## dissociation of adsorbed Si3H8 into adsorbed SiH3SiHSiH3 and H on O-covered, Si-terminated tetragonal MoSi2(112) (12.1 O nm⁻²), 1.24 nm² cell
RPBE//rev-vdW-DF2 results
remark: the surface itself rearranges; the layer has a lower arrangement that the search missed; may include a further rebuilding of the surface
E_TS − E(separately adsorbed products): 1.24 eV

## the reaction MoO2* → MoO* + O* on Mo(321) precovered with 16.2 Si per nm², 1.11 nm² cell
optB88-vdW//rev-vdW-DF2 results
remark: the same calculation in rev-vdW-DF2 missed its lab check on clean surfaces' barriers; the barrier may be far too high, as the path may not begin at the reactant's lowest pose; the saddle has no imaginary mode on a rigid slab
E_TS − E(separately adsorbed products): 1.54 eV
transition-state energy relative to that on the clean surface, both referenced to the gas phase: 2.10 eV

## Si2H6* dissociation to SiH3SiH2* + H* on Si/Ru(0001) with 11.8 Si atoms/nm², 1.02 nm² cell
optB88-vdW//rev-vdW-DF2 results
remark: the same calculation in rev-vdW-DF2 missed its lab check on clean surfaces' barriers; the surface itself rearranges; the layer rearranges into a lower form than its reference; the layer has a lower arrangement that the search missed
E_TS − E(separately adsorbed products): 1.71 eV

## the reaction BH3* → BH2* + H* on Rh(111) precovered with 1.3 acac per nm², 1.57 nm² cell, acac: acetylacetonate
optB88-vdW//rev-vdW-DF2 results
remark: the same calculation in rev-vdW-DF2 missed its lab check on clean surfaces' barriers; a bond is so stretched that an adsorbate may be little more than its pieces
E_TS − E(separately adsorbed products): 0.20 eV

## reaction CuCl* → Cu* + Cl* on Al-terminated θ-CuAl2(001) precovered with 15.7 Al per nm², 1.46 nm² cell
r2SCAN+rVV10//rev-vdW-DF2 results
remark: the same calculation in rev-vdW-DF2 missed its lab check on clean surfaces' barriers; the surface itself rearranges; an adsorbed state may be short-lived
E_TS − E(separately adsorbed products): 0.47 eV